DFT results

copper (Fm-3m, cubic), substitutional Al-Cl pair (both on Cu sites), 108 atoms in the defect-free supercell / RPBE on rescaled r2SCAN geometries (remark: the same calculation in r2SCAN missed its lab check on indium's pairs in Cu and Ag) / binding energy (of the most stable configuration found, positive if they attract) 0.024 eV